{"formula": "BAs (F-43m) with 3.12% of the B atoms replaced by Ge (1.1×10²¹ cm⁻³)", "case": "periodic array of neutral dopants, at the undoped r2SCAN lattice, no spin-orbit coupling", "xc": "r²SCAN", "remark": "not checked against measurements", "doped-to-undoped band velocity ratio at the Fermi surface, corrected for supercell band folding": 1.01, "retained spectral weight (unfolded band, Fermi surface) [%]": 85, "germanium admixture in the band at the Fermi energy [%]": 8.1, "wavefunction weight of the undoped band on the replaced atom at k_F [%]": 1.4}
{"formula": "amorphous In-Ga oxide (In:Ga = 1:2)", "case": "O atom (neighbours Ga at 1.84 Å (which has 4 O), Ga at 1.90 Å (4 O), Ga at 1.93 Å (4 O); 3.87 Å from the defect) at an O vacancy (charge +2; the missing O was bonded to 2 In and 1 Ga; nearest metals Ga at 2.2 Å, In at 2.5 Å, Ga at 2.5 Å, In at 2.9 Å and In at 3.5 Å), 1 eV broadening, energy scale calibrated to ZnO's measured peak", "xc": "r²SCAN with half a core hole", "remark": "not checked against measurements; a learned potential made the glass", "σ_peak (O K-edge absorption, 1st of 4 peaks) [Mb]": 1.39, "O K-edge XAS intensity at the top of peak 2 of 4 (as a cross section) [Mb]": 1.05, "peak absorption cross section σ_peak at the oxygen K edge (3rd peak out of 4) [Mb]": 0.93, "oxygen K-edge X-ray absorption cross section at peak 4 of 4 [Mb]": 0.87}
{"formula": "Si2CN4", "sg": "Aea2", "case": "Sc on C's site", "xc": "r²SCAN with HSE06 band edges", "remark": "less sure for a partly filled d or f shell; the host's gap may be too narrow; this method missed its lab check", "(0/-) level relative to the valence band maximum [eV]": 2.91, "(0/-) level's depth below the conduction band minimum [eV]": 2.87}
{"formula": "α-cristobalite SiO2(101) with a single-silanol density of 4.9 nm⁻²", "case": "reaction O-H* + GaCl3 → O-GaCl2* + HCl (first ligand exchange), 1.63 nm² cell", "xc": "HSE06-D3(BJ)//r²SCAN+rVV10", "computed energy gap of the unreacted thin slab including surface states [eV]": 7.75, "position of the slab's highest filled level on the vacuum scale prior to the reaction step [eV]": -9.19, "slab LUMO energy relative to vacuum before the reaction step [eV]": -1.44, "computed thin-slab E_g at the TS including surface states [eV]": 6.31, "computed thin-slab band gap including surface states after the reaction and removal of any gaseous product [eV]": 7.21, "position of the slab's highest filled level on the vacuum scale following the reaction and release of any volatile product [eV]": -9.18}
{"formula": "short-circuited Pt(111)/wurtzite Al0.67Sc0.33N(0001)/Pt(111) capacitor", "case": "8 cation planes thick, ordered alloy with zigzag chains of the rarer cation, fcc Pt strained to fit the film, abrupt single-domain model, with Al in place of the metal of the electrode's first plane at its top interface, polarized away from the top interface", "xc": "PBEsol on r²SCAN+rVV10 geometries", "remark": "the same calculation in HSE06 missed its lab check; an electrode reconstructed", "electron Schottky barrier height with polarization pointing away from the interface [eV]": 1.80, "electron barrier height for polarization directed toward the interface [eV]": 1.86, "p-type Schottky barrier with polarisation pointing away from the interface [eV]": 1.05, "Φ_p (P pointing toward the interface) [eV]": 0.99}
{"formula": "solvated second intermediate (INT2) in F⁻ cleavage of the Si-Si bond of cluster SiF3-SiH2OH (Si model) in aqueous solution", "case": "3 further explicit waters, etchant at 1 mol/L, associative path; at this point: with the bond broken and a new group on the center", "xc": "B3LYP-D4/C-PCM", "Si–Si distance to the leaving group [Å]": 4.921, "Si-O bond length (entering group) [Å]": 1.661, "entering group–reaction centre–leaving group bond angle [deg]": 35}
{"formula": "reaction Al(CH3CH(CH2)CH3)2(dmap)* → Al(CH3CH(CH2)CH3)(dmap)* + CH3CH(CH2)CH3* on Al/Cu-terminated η2-CuAl(001) (axes b < c < a)", "case": "dmap: 1-dimethylamino-2-propoxide", "xc": "harmonic transition-state theory on RPBE//rev-vdW-DF2", "decadic logarithm of the forward rate coefficient in s⁻¹ at 200 °C": 10.4, "decadic logarithm of the forward rate coefficient in s⁻¹ at 300 °C": 10.8, "decadic logarithm of the forward rate coefficient in s⁻¹ at 400 °C": 11.1, "log10 of the backward rate constant in site⁻¹ s⁻¹ at 300 °C and unit coverages": 5.1, "log₁₀ of the surface reaction probability per collision from the gas phase at 300 °C": -8.4}
{"formula": "adsorbed Mo(PF3)2 on Si-terminated Mo5Si3(110)", "xc": "rev-vdW-DF2", "smallest bond length between Mo of the adsorbate and Si of the surface [Å]": 2.39, "minimum Mo-Mo bond length between adsorbate and surface [Å]": 3.06, "d(Mo–P) in the adsorbate [Å]": 2.37, "maximum F–P bond distance in the adsorbate [Å]": 1.59}
{"formula": "cubic indium sesquioxide", "case": "N_O-H_i, net spin 0 μB at charge +2 and 1 μB at charge +1, in a metastable form at charge +2", "xc": "r²SCAN", "remark": "one charge is never the lowest (negative U); from an extrapolated curve; such values missed their lab check", "Franck–Condon energy E_FC in final charge state +2, from the ground-state geometry of initial charge state +1 [eV]": 1.31, "Franck–Condon energy E_FC in final charge state +1, from the ground-state geometry of initial charge state +2 [eV]": 2.94}
{"formula": "fluorinated (-111) surface of monoclinic ZrO2 with 18.0 F atoms per nm²", "case": "top Zr atom (originally bonded to 6 F; already out on the surface, 6.4 Å from its lattice site) carrying 1 dmae (the surface has 1 F fewer; dmae = 2-dimethylaminoethoxide), in a rebuilt form of the surface, 1.33 nm² cell", "xc": "r²SCAN+rVV10", "remark": "the surface has many rebuilt forms, and lower ones may exist; the surface is metastable, as it has a lower form", "Bader atomic charge of Zr [e]": 2.75, "Σq_Bader over the ligands [e]": -0.48, "Δz(Zr), outward positive [Å]": -1.26, "shortest Zr–surface bond length [Å]": 2.16, "number of bonds still linking the Zr atom to the surface": 3}
{"formula": "non-crystalline Ga-Zn oxide of metal composition Ga:Zn = 5:1", "case": "Ga atom (bonded to 5 O; 3.51 Å from the defect) at an O vacancy holding one H (charge -1; as H on metal; the missing O was bonded to 3 Ga; nearest metals Ga at 1.6 Å, Ga at 1.7 Å, Ga at 2.1 Å, Ga at 3.2 Å and Ga at 3.6 Å)", "xc": "HSE06 on r²SCAN geometries", "remark": "such values missed their lab check; a learned potential made the glass; metals trap two of the electrons", "C_Q(⁷¹Ga) [MHz]": 22.7}
{"formula": "non-crystalline Ga-Zn oxide of metal composition Ga:Zn = 1:1", "case": "Zn atom (bonded to 3 O and 1 H; to 4 O without the defect; 1.66 Å from the defect) at an O vacancy with one H 4.0 Å away (charge -1; as H on metal; the missing O was bonded to 2 Ga and 2 Zn; the metals nearest to the vacant site are Ga at 1.3 Å, Zn at 1.8 Å, Zn at 2.1 Å, Zn at 3.2 Å and Zn at 3.4 Å)", "xc": "LAK on r²SCAN geometries", "remark": "such values missed their lab check; a learned potential made the glass; metals trap two of the electrons", "⁶⁷Zn quadrupole coupling constant (C_Q) [MHz]": 25.7}
{"formula": "the reaction 1/3 [CuCl]3(g) + 1/2 CH3CH(CH3)OH(g) → Cu(s) + 1/2 CH3C(CH3)O(g) + HCl(g)", "xc": "rev-vdW-DF2", "remark": "this method missed its lab check, putting depositions too far uphill", "reaction energy (electronic) [eV]": 0.13, "thermodynamic driving force as ΔG of reaction at 200 °C, each gas at 1 bar [eV]": -0.40, "thermodynamic driving force as ΔG of reaction at 300 °C, each gas at 1 bar [eV]": -0.49, "thermodynamic driving force as ΔG of reaction at 400 °C, each gas at 1 bar [eV]": -0.58}
{"formula": "fluorinated (-111) surface of monoclinic HfO2 with 18.3 F atoms per nm²", "case": "ligand transfer F* + In(CH3)3 → CH3* + InF(CH3)2, which hands CH3 to a top Hf atom (originally bonded to 5 F and 3 O), 1.31 nm² cell", "xc": "RPBE//r²SCAN+rVV10", "remark": "not checked against measurements; the starting site has a lower form; the surface is metastable, as it has a lower form", "energy of adsorption before the reaction step (negative if bound) [eV]": 0.29, "energy of reaction between the separated reactants and the separated products [eV]": 1.12, "energy change from the separated reactants to the products as adsorbed, desorption not included [eV]": -0.54, "energy change on desorption of the gaseous product [eV]": 1.66}
{"formula": "an O vacancy near the interface of SiO2 on the polar faces of Al0.25Ga0.75N", "case": "1.4 Å into the amorphous SiO2 from interface 1, the metal face, (0001), of Al0.25Ga0.75N against SiO2, total charge +1, reaction: H in the O vacancy → the vacancy + H on a nearby anion", "xc": "HSE06 + transition-state theory with a kT/h prefactor", "remark": "one path at one site in one model; not checked against measurements", "common logarithm of the forward rate coefficient in s⁻¹, with zero-point correction, at 125 °C": -23.9, "common logarithm of the forward rate coefficient in s⁻¹, with zero-point correction, at 400 °C": -8.7}
{"formula": "wurtzite gallium(III) nitride", "sg": "P6_3mc", "case": "Pt_i, charge +3, spin 1/2, about C1 symmetry, nucleus: N with 4 Ga at 1.98 to 2.03 Å and 1 Pt at 2.37 Å, 2.37 Å from the atom with the most spin", "xc": "r²SCAN on HSE06 geometries", "remark": "this charge is never the stable one", "e²Qq/h (¹⁴N) [MHz]": 1.06, "∫(ρ↑ − ρ↓) dV over the atom's Voronoi cell [electrons]": 0.158}
{"formula": "gaseous TaF5(CO)", "case": "name: carbonylpentafluorotantalum", "xc": "binary-encounter-Bethe (BEB) theory on G0W0 levels//ωB97X-D3(BJ)", "remark": "not checked against measurements", "15 eV total electron ionisation (EI) cross-section [Å²]": 0.0118, "20 eV total electron ionisation (EI) cross-section [Å²]": 1.56, "30 eV total electron ionisation (EI) cross-section [Å²]": 5.31, "50 eV total electron ionisation (EI) cross-section [Å²]": 9.38, "70 eV total electron ionisation (EI) cross-section [Å²]": 11.2, "100 eV total electron ionisation (EI) cross-section [Å²]": 12.1}
{"formula": "HCOOH* → HCOO* + H*, Ru(10-15), 2.4 Me-amd nm⁻² precoverage", "case": "1.69 nm² cell, Me-amd: N,N'-dimethylacetamidinate", "xc": "RPBE//rev-vdW-DF2", "remark": "any barrier to entering the layer is left out", "transition-state energy referenced to the vapour-phase reactant [eV]": 0.42}
{"formula": "Nb_n (n = 3) on O-precovered W(110) (½ ML O in threefold hollows, 2×1 periodicity)", "case": "lowest form found, including any reaction with the surface", "xc": "RPBE", "remark": "the same calculation in r2SCAN+rVV10 missed its lab check; it reacts with the surface, and a lower structure may well be missing", "binding energy per atom relative to isolated adatoms (positive = bound) [eV]": 0.96, "energy per atom above the bulk-metal reference [eV]": -0.09, "binding energy per atom relative to free atoms (positive = bound) [eV]": 6.47}
{"formula": "zinc blende GaN with Mg on 6.25% of the cation sites and Mo on 2.08% of the cation sites", "case": "stress-free, one quasi-random Ga44Mg3MoN48 cell", "xc": "PBEsol", "remark": "not checked against measurements", "lattice constant a [Å]": 4.517}
{"formula": "m-zirconium oxide", "case": "Ti_Zr-O_i, charge +1, C1 symmetry", "xc": "r²SCAN", "O-O bond distance at the defect site [Å]": 1.375, "net spin magnetic moment [μ_B]": 1}
{"formula": "reaction of SiBr3OCH3 with CH3OH to form SiBr2(OCH3)2 and HBr in the gas phase", "xc": "ωB97X-D3(BJ)", "Si-O distance (new bond, first product) [Å]": 1.61, "Mayer bond order of the new Si-O bond in the first product": 1.31, "charge on Si in the first product from Hirshfeld population analysis [e]": 0.43, "r_H–Br (new bond in product 2) [Å]": 1.42, "MBO(H–Br) for the new bond in the second product": 0.99}
{"formula": "w-aluminium nitride", "case": "Mg_Al, net spin 1 μB at charge 0 and 0 μB at charge -1", "xc": "HISS", "remark": "such barriers missed their lab check, and real ones can be far lower", "Marcus activation energy for hole capture by the defect in charge state -1 [eV]": 0.01}
{"formula": "wurtzite ZnO", "sg": "P63mc", "case": "Cu on Zn's site next to S on O's site, charge +2, spin 1/2, about C1 symmetry, nucleus: Cu with 2 O at 1.82 Å, 1 S at 2.18 Å and 2 Zn at 2.59 to 2.72 Å, part of the defect and with the most spin", "xc": "DD-PBE0 on HSE06 geometries", "remark": "not checked against measurements", "⁶³Cu quadrupole coupling constant C_Q [MHz]": -36.2}